DFT results

| Compound | Space group | System | Functional | Surface energy [J/m2] |
|---|---|---|---|---|
| trigonal Ba₂NH (112̄0) surface | P3̄m1 | 7.7 Å thin film | r2SCAN | 0.47 |